DFT results

Formula & Symmetry & Case & Method & Result \\
\hline
GaAl3As4 & P-43m & Fe on Ga's site, in the growth that favours it most & r²SCAN with HSE06 band edges & formation energy at the VBM for charge state +2 1.92 eV; formation energy at the VBM for charge state +1 1.26 eV; formation energy at the VBM for charge state 0 1.03 eV; formation energy at the VBM for charge state -1 2.08 eV; formation energy at the VBM for charge state -2 4.34 eV \\
PbZrO₃(1 1 0) surface & I4/mcm & O termination above Zr₂O₂, from the bulk band edges & hybrid DFT (HSE06) & IP 5.47 eV \\
InS & P6̄m2 & - & r²SCAN+rVV10 & energy per unit area required to peel a layer from the bulk 15.5 meV/Å²; E_exfol/atom 50 meV atom⁻¹; depth of the monolayer valence band maximum below the vacuum level 6.67 eV; 1L electron affinity 4.36 eV \\
chalcostibite-type CuSbSe₂ & - & interstitial Se (Seᵢ) & r²SCAN+rVV10 with HSE06 band edges & no. of unpaired e⁻ (charge +1) 1; no. of unpaired e⁻ (charge 0) 0.00; no. of unpaired e⁻ (charge -2) 0.00 \\